Calculated properties

LaNiAl₄ (No. 51) by r²SCAN -> net magnetization 0.00 μB per atom
ZrFe₆Sn₆ (No. 191), (0001) facet by r²SCAN (remark: on (0001), C nearest to Sn, O to Fe) -> dissociative adsorption barrier of gas-phase CO₂ (r2SCAN) 1.091 eV
Ho₂Au₂In (No. 127), (201) facet by the study of adsorption in HSE06 (starting from r2SCAN's structures) -> HSE06 adsorption energy of H -0.58 eV, HSE06 adsorption energy of N -0.75 eV, difference in adsorption energies (H minus N) at the HSE06 level 0.175 eV
Cd4MnTe5 (I-4) by r2SCAN+rVV10 -> maximum local moment m_max 4.37 μB, saturation magnetic polarisation Js 0.00 T, lowest energy among non-FM spin configurations, referenced to FM -5 meV per magnetic atom
MgHgZn2Se4 (I-42m), interstitial Cu by r2SCAN+rVV10 -> relaxation volume Ω_rel of an interstitial copper atom 17.5 Å3, change in total magnetic moment of the cell on adding one Cu atom 0.00 μB
AlGeTe₃ (No. 162), (10-13) facet by r2SCAN+rVV10 -> γ_surf 0.24 J/m^2
GdTaO4 (P2/c) by HSE06 -> computed lowest direct bandgap 6.08 eV
BaSb₂ (No. 11), (100) facet by r2SCAN+rVV10 -> γ_surf 0.48 J/m^2
ordered ScMg₀.₇₅Zn₀.₂₅ (No. 123) by r²SCAN -> ΔHf -0.12 eV atom⁻¹
Eu3Tl2 (P4/mbm) by r2SCAN+rVV10 -> maximum local moment m_max 7.09 μB, saturation magnetic polarisation Js 0.00 T, absolute spin polarisation at the Fermi level 0.00 %, lowest energy among non-FM spin configurations, referenced to FM -17 meV per magnetic atom
Ge₅Te₆ (No. 166), neutral Te-site vacancy (V(Te)) by r²SCAN -> net magnetic moment of the vacancy supercell relative to the pristine supercell 0.00 μB
Zr₂AuSb₃ (No. 115) by r²SCAN -> net magnetization 0.00 μB per atom
HfMn₆GaGe₅ (No. 187) by r²SCAN -> ΔHf -0.25 eV atom⁻¹
TaZn₂Ga (No. 123) by r²SCAN -> net magnetization 0.00 μB per atom
Zr₂BN (No. 63), native N interstitial (Nᵢ) by r²SCAN -> N–host binding energy for a single guest atom 2.17 eV, relaxation volume Ω_rel of an interstitial nitrogen atom 4.1 Å3, change in total magnetic moment of the cell on adding one N atom 0.00 μB
LaBiO₃ (No. 161) by the study of doping limits (r2SCAN, against HSE06's band edges) -> n-type pinning energy below the CBM 1.67 eV
nickel tungsten oxide (No. 13), (010) facet by r2SCAN+U -> E_ads (H₂O, metal/metalloid ion site) -1.00 eV, E_ads (CO, metal/metalloid ion site) -0.56 eV, E_ads(CO) − E_ads(H₂O) on a metal or metalloid ion 0.44 eV
La₄Zn₂O (No. 227), (100) facet by the study of a molecule's splitting in DFT (r2SCAN, on a path from the gas that only a learned potential relaxed) (remark: on the La side of (100)) -> dissociative adsorption barrier of gas-phase H₂ (r2SCAN) 0 eV
wurtzite aluminium nitride by GW (G0W0@r2SCAN) -> computed electronic band gap 6.37 eV [measured: band gap = 6.2 eV (wurtzite, 300 K, direct)]
Y3Fe2Ga3O12 (Ia-3d), neutral O vacancy by r²SCAN -> net magnetic moment of the vacancy supercell relative to the pristine supercell 0.00 μB
GdRh₃ (No. 221) by r²SCAN -> ΔHf -0.45 eV atom⁻¹
MoSb₂Se (No. 14) by r2SCAN+rVV10 -> ΔHf -0.31 eV atom⁻¹
wurtzite-derived beryllium silicon nitride by a search for surface states (r2SCAN) (remark: may differ on a face or cut of like energy) -> computed in-gap extent of unoccupied surface states below the bulk CBM 1.18 eV, computed extension of filled surface states into the gap from the valence band edge 0.44 eV, computed total extent of surface states into the band gap 1.61 eV
Ca₃Bi₂Ge₃O₁₂ (No. 230) by DD-r2SCANH with spin-orbit coupling -> computed electronic band gap 4.59 eV